First-principles data

With LAK, we obtain for a neutral Sn vacancy (site 6 of 6) in Sn6Ge5Si (P3m1) (36-atom cell, from the pure elements) (remark: doubtful: it includes the strain energy of another functional's geometry) a defect formation energy of 0.2 eV.
Calculations on a neutral Cu antisite on the Se site (CuSe) in Sr2Cu2SSeF2 (P4mm, No. 99) (32-atom cell, from the pure elements) with SOGGA (remark: doubtful: it includes the strain energy of another functional's geometry) yield a defect formation energy of 3.9 eV.
Calculations on a neutral Sn self-interstitial (Sn_i) in InAuNiSn (P3m1, No. 156) (36-atom cell, from the pure elements) with DFT-PBEsol yield a defect formation energy of 1.0 eV.
Calculations on a neutral missing Sn atom (VSn) (site 1 of 2) in MgIn12Sn3 (P4/mmm, No. 123) (32-atom cell, from the pure elements) with hybrid DFT (HSE06) (remark: doubtful: it includes the strain energy of another functional's geometry) yield a defect formation energy of 0.1 eV.
Calculations on a neutral Cu self-interstitial (Cu_i) in AuCu5Sn4 (P1, No. 1) (30-atom cell, from the pure elements) with DFT (LDA) (remark: doubtful: it includes the strain energy of another functional's geometry) yield a defect formation energy of -0.5 eV.
With DFT (r2SCAN), we obtain for a neutral Zr interstitial in Zr3V2Ge3 (P63/mcm) (32-atom cell, from the pure elements) a defect formation energy of 3.7 eV.
With hybrid DFT (HSE06), we obtain for a neutral F interstitial defect (F_i) in cubic perovskite strontium metasilicate (40-atom cell, from the pure elements) (remark: doubtful: it includes the strain energy of another functional's geometry) a defect formation energy of 3.5 eV.
Calculations on a neutral Ga vacancy (next to 4 As) in Ga4As3Sb (Pmm2) (32-atom cell, from the pure elements) with hybrid DFT (HSE06) (remark: doubtful: it includes the strain energy of another functional's geometry) yield a defect formation energy of 4.2 eV.
Calculations on a neutral missing Ge atom (VGe) (site 2 of 2) in dimagnesium germanide (P31m, No. 157) (27-atom cell, Ge-rich) with SCAN (remark: doubtful: it includes the strain energy of another functional's geometry) yield a defect formation energy of 1.5 eV.
With hybrid DFT (HSE06), we obtain for a neutral missing Cu atom (VCu) in NbPtCu (P-6m2, No. 187) (36-atom cell, from the pure elements) (remark: doubtful: it includes the strain energy of another functional's geometry) a defect formation energy of 1.2 eV.
Calculations on a neutral As antisite on the Ga site (AsGa) (site 4 of 6) in Ga3P2As (P3m1, No. 156) (48-atom cell, from the pure elements) with rSCAN (remark: doubtful: it includes the strain energy of another functional's geometry) yield a defect formation energy of 2.6 eV.
With AM05, we obtain for a neutral missing Sn atom (VSn) (site 2 of 2) in Pb3Sn2S4Se (Imm2, No. 44) (30-atom cell, from the pure elements) (remark: doubtful: it includes the strain energy of another functional's geometry) a defect formation energy of 1.5 eV.
With DFT (r2SCAN), we obtain for a neutral missing Ni atom (VNi) (14-fold site) in Au2Ni3Sn2 (R-3m, No. 166) (28-atom cell, from the pure elements) a defect formation energy of -0.1 eV.
With optB88-vdW, we obtain for a neutral Sr self-interstitial (Sr_i) in SrScSb (P4/nmm, No. 129) (24-atom cell, from the pure elements) (remark: doubtful: it includes the strain energy of another functional's geometry) a defect formation energy of 3.3 eV.
Calculations on a neutral missing Al atom (VAl) in GaAlBN3 (Cc, No. 9) (36-atom cell, from the pure elements) with r2SCAN+rVV10 yield a defect formation energy of 8.2 eV.
Calculations on a neutral missing Si atom (VSi) (site 1 of 2) in TaSi3C4 (Amm2, No. 38) (32-atom cell, from the pure elements) with SevenNet-0 (machine-learned potential) yield a defect formation energy of 5.5 eV.
Calculations on a neutral C interstitial defect (C_i) in Mg5Rh6Sn (C2/m, No. 12) (36-atom cell, from the pure elements) with DFT (r2SCAN) yield a defect formation energy of 1.8 eV.
With DFT-PBEsol, we obtain for a neutral missing Cu atom (VCu) in Ti2MnRh2CuGa2 (P-4m2, No. 115) (32-atom cell, from the pure elements) a defect formation energy of 0.4 eV.
With DFT (r2SCAN), we obtain for a neutral missing Au atom (VAu) (next to 3 In and 6 Mg) in MgAuIn (P-62m, No. 189) (27-atom cell, from the pure elements) a defect formation energy of 1.5 eV.
Calculations on a neutral Se antisite on the Te site (SeTe) in Cd8S5SeTe2 (Pmm2, No. 25) (32-atom cell, from the pure elements) with MACE-MPA-0 (machine-learned potential) yield a defect formation energy of -0.4 eV.
Calculations on a neutral Pt self-interstitial (Pt_i) in Y2Pt4CuGe3 (P-4m2, No. 115) (30-atom cell, from the pure elements) with DFT (LDA) (remark: doubtful: it includes the strain energy of another functional's geometry) yield a defect formation energy of 0.4 eV.
With SevenNet-0 (machine-learned potential), we obtain for a neutral Ag antisite on the Au site (AgAu) (site 7 of 7) in Au13Ag3 (Amm2, No. 38) (32-atom cell, Au-rich) a defect formation energy of 0.1 eV.
With DFT (r2SCAN), we obtain for a neutral F interstitial defect (F_i) in Zn8SeTe7 (Cm, No. 8) (32-atom cell, from the pure elements) a defect formation energy of -1.8 eV.
Calculations on a neutral missing In atom (VIn) (next to 8 Hf and 4 In) in Hf5In3 (Cmmm, No. 65) (32-atom cell, In-rich) with DFT (r2SCAN) yield a defect formation energy of 2.1 eV.
With SevenNet-0 (machine-learned potential), we obtain for a neutral missing C atom (VC) (site 3 of 4) in Zr6TiC7 (R-3m, No. 166) (42-atom cell, from the pure elements) a defect formation energy of 1.3 eV.
Calculations on a neutral Ta antisite on the Nb site (TaNb) (site 1 of 3) in TaNb7 (I4/mmm, No. 139) (32-atom cell, Ta-rich) with hybrid DFT (HSE06) (remark: doubtful: it includes the strain energy of another functional's geometry) yield a defect formation energy of 0.0 eV.
Calculations on a neutral Cu antisite on the Ga site (CuGa) in CuInGa4O8 (F-43m, No. 216) (28-atom cell, from the pure elements) with DFT (r2SCAN) yield a defect formation energy of 2.6 eV.
Calculations on a neutral As antisite on the Sn site (AsSn) in cadmium tin diarsenide (P-4m2, No. 115) (32-atom cell, from the pure elements) with SevenNet-l3i5 (machine-learned potential) yield a defect formation energy of 0.7 eV.
Calculations on a neutral W vacancy in WPt6Ni (P4/mmm) (32-atom cell, from the pure elements) with MACE-MPA-0 (machine-learned potential) yield a defect formation energy of 1.1 eV.
With DFT (r2SCAN), we obtain for a neutral missing O atom (VO) (site 5 of 5) in H2CuSeO5 (P-1, No. 2) (36-atom cell, from the pure elements) a defect formation energy of 1.0 eV.
Calculations on a neutral Se antisite on the Sb site (SeSb) in Sn2Sb2Se5 (P-3m1, No. 164) (36-atom cell, from the pure elements) with DFT (LDA) (remark: doubtful: it includes the strain energy of another functional's geometry) yield a defect formation energy of 1.4 eV.
Calculations on a neutral P vacancy in HfV2P (Cmcm) (24-atom cell, from the pure elements) with PET-OMat-S (machine-learned potential) yield a defect formation energy of 5.2 eV.